DFT results

We ran binary-encounter-Bethe (BEB) theory on Hartree-Fock orbitals with an ωB97M-V threshold on gaseous N(OH) (name: hydroxonitrogen) (remark: not checked against measurements) and found that its ⟨σ_ion v⟩ for Maxwellian electrons at kT_e = 2 eV is 3.5e-17 m³/s, its ⟨σ_ion v⟩ for Maxwellian electrons at kT_e = 3 eV is 3.3e-16 m³/s, its ⟨σ_ion v⟩ for Maxwellian electrons at kT_e = 5 eV is 2.6e-15 m³/s and its ⟨σ_ion v⟩ for Maxwellian electrons at kT_e = 10 eV is 1.7e-14 m³/s.
We ran r2SCAN+rVV10 on the reaction GeCl2(g) + Cl* → GeCl3* (insertion in a surface bond) at a surface Ge atom next to Si on Cl-saturated Si(001)-(2×1) surface (cell area 2.36 nm²) and found that its ΔE_ZPE for the forward barrier from the adsorbed state is 0.00 eV, its zero-point energy correction to the transition-state energy relative to the separated reactants is 0.01 eV, its zero-point energy correction to the adsorption energy before reaction is 0.01 eV and its zero-point correction to the reaction energy (from the separated reactants to the product) is 0.04 eV.
We ran ωB97M-V/C-PCM//B3LYP-D4 on the oxidative attack of the HO2⁻ ion in water on the Si–Si bond of Si(OH)F-Si at a (100)-type edge of the hydrogen-terminated Si10 cage model of silicon (3 additional explicit water molecules, 1 M etchant, stepwise oxidation) (remark: this method missed its lab check; no saddle was found, so a constrained structure stands in for it) and found that its free energy of the Si–O bond-forming transition state TS1 relative to the isolated reactants at 25 °C is 12.5 kJ/mol.
When the C11b MoSi2(110) / about 5 Å of melt-quenched TiN / C11b MoSi2(110) junction (3 small samples computed, value for the lowest in energy, bottom layer written first and top layer last, close-packed atomic rows parallel) is calculated with LAK + Landauer transport (remark: the same calculation in r2SCAN missed its lab check on sharp joins of pure metals; a learned potential made the glass; the film has reacted with the leads; sensitive to the cell, as the crystal has few channels), the AR is 23.2 fΩ m², the mean reflection coefficient for electrons is 70.9 % and the area-normalised Landauer conductance, G/A is 0.03056 ×10¹⁵ S/m².
When the gas-phase oxidative addition Ru(Me-amd)2(CO) + HCl → RuH(Me-amd)2Cl(CO) (Me-amd: N,N'-dimethylacetamidinate) is calculated with transition-state theory with Eckart tunneling on ωB97M-V//ωB97X-D3(BJ) (remark: this method missed its lab check on rates; part of the path wasn't followed, so the barrier may be higher; one step's saddle wasn't found in DFT; overstated, as the saddle lies below the reactants; may be far slower at low pressure), the log10 of the ratio of reaction rate to collision rate at 100 °C in the high-pressure limit is -1.1, the log10 of the ratio of reaction rate to collision rate at 200 °C in the high-pressure limit is -1.6, the log10 of the ratio of reaction rate to collision rate at 300 °C in the high-pressure limit is -2.0 and the log10 of the ratio of reaction rate to collision rate at 400 °C in the high-pressure limit is -2.2.
When the reaction Si-O + H2O → Si-OH + H-O of one molecule with one Si-O bond in non-crystalline CaMgSi2O6 (scission of one typical 1.68 Å bond, first shell of attacked Si: 4 O, of departing O: 2 Si + 1 Ca, O-centered angles involving this bond 89° and 124°) is calculated with transition-state theory on r2SCAN+rVV10 (remark: not checked against measurements; a learned potential made the glass; other bonds change too; includes the molecule's move from another atom, where it may react more easily; no tunnelling or back reaction), the pre-exponential factor including the ZPE term at 25 °C (log10 of the value in s⁻¹) is 14.9, the pre-exponential factor including the ZPE term at 400 °C (log10 of the value in s⁻¹) is 14.1 and the pre-exponential factor including the ZPE term at 900 °C (log10 of the value in s⁻¹) is 13.8.
When the etch step *WO + *Cl → WOCl(g) (the W is an adatom, and takes Cl from the terrace) on W(110) at a terrace loading of 0.9 Cl/nm² (1.13 nm² supercell) is calculated with RPBE//r2SCAN+rVV10 (remark: not checked against measurements), the ΔE_rxn before desorption of the products is 0.97 eV and the reaction energy to the adsorbed product in its most stable configuration found is -0.70 eV.
When the reaction H2O(g) → O(surface) + H2(g) on Al(111) + 7.3 O/nm² (adsorbed on the bare surface) (0.83 nm² supercell) is calculated with r2SCAN+rVV10 (remark: this method missed its lab check), the mean differential reaction energy over the range from zero to this coverage is -2.40 eV.
We ran RPBE on the Σ57 (558)[1-10] symmetric tilt grain boundary in bcc Nb (remark: not checked against measurements; may depend on the cell's size) and found that its work of separation per unit area is 3.67 J/m^2.
We ran HSE06 on r2SCAN geometries on slip by 1/6[11-2] on (111) in InAs [F-43m] (in the glide set, with 10×10²⁰ free holes per cm³) (remark: not checked against measurements; the cell has little or no gap) and found that its unstable stacking energy, atoms relaxed only perpendicular to the fault plane is 819 mJ/m² and its generalized stacking fault energy (GSFE) at the end of the slip path, relaxed only normal to the fault plane is 23.7 mJ/m².
When an O atom (bonded to 3 Ga; 3.94 Å from the defect) at an O vacancy (charge 0; the missing O was bonded to 2 Ga and 1 Zn; nearest metals Ga at 1.1 Å, Zn at 2.1 Å, Ga at 2.8 Å, Ga at 3.0 Å and Ga at 3.2 Å) in amorphous InGaZnO4 (a-InGaZnO4) is calculated with r2SCAN (remark: such values missed their lab check; a learned potential made the glass), the ¹⁷O quadrupole coupling constant (C_Q) is 6.29 MHz and the EFG asymmetry parameter η is 0.24.
We ran HSE06 on an O vacancy with added 2 H near the interface of amorphous Al2O3 on amorphous In3GaZn2O8 (0.4 Å into the amorphous In3GaZn2O8 from interface 1) (remark: one site in one model; one charge is only metastable; the glass itself may hold the carrier; the passivant doesn't stay bonded at the defect; this method missed its lab check) and found that its +4/+2 CTL referenced to the VBM of amorphous In3GaZn2O8 is 2.31 eV.
We ran HSE06 (partly with r2SCAN force constants) + T-matrix and Boltzmann transport on Na substituting for Zn in wurtzite ZnO (charge state -1, free-carrier scattering neglected, defect concentration 1 × 10²⁰ cm⁻³) (remark: the same calculation in r2SCAN missed its lab check on dopants that give free carriers; the defect's scattering is probably a little low; the longest shear waves are probably too slow) and found that its mean phonon-defect scattering rate τ⁻¹ at a frequency of 0.5 THz is 0.029 ns⁻¹ and its mean phonon-defect scattering rate τ⁻¹ at a frequency of 1 THz is 0.36 ns⁻¹.
We ran rev-vdW-DF2 on an ordered monolayer of the amine C12H27N (R-NH2 → RNH2*, R = dodecyl) on pristine (110) facet of Mo (remark: this kind of calculation missed its lab check) and found that its most stable coverage by energy per molecule (among 3.58, 4.09 and 4.77) is 3.58 molecules/nm².
We ran HSE06-D3(BJ)//r2SCAN+rVV10 on the etch step (*O)3SiF + HCl(g) → (*O)2SiClF + *OH (HCl breaking the Si-O back bond) on α-cristobalite SiO2(101) with 4.9 ≡Si-OH per nm² (one OH per surface Si bearing it) (1.63 nm² supercell) (remark: not checked against measurements) and found that its energy of adsorption before the reaction step (negative if bound) is -0.49 eV, its energy of reaction, separated reactants to product is 0.80 eV and its reaction energy from the separated reactants to the product, at the best site found is 0.11 eV.
We ran collision-limit rate theory on PBE0-D3(BJ)//ωB97X-D3(BJ) on the gas-phase ligand exchange MoOF4 + Al(CH3)2Cl → MoOClF3 + Al(CH3)2F (remark: not checked against measurements; no saddle was found, and the real rate may be far lower) and found that its upper bound on log10(k_∞/cm³ molecule⁻¹ s⁻¹) at 100 °C is -9.6, its upper bound on log10(k_∞/cm³ molecule⁻¹ s⁻¹) at 200 °C is -9.5, its upper bound on log10(k_∞/cm³ molecule⁻¹ s⁻¹) at 300 °C is -9.5 and its upper bound on log10(k_∞/cm³ molecule⁻¹ s⁻¹) at 400 °C is -9.5.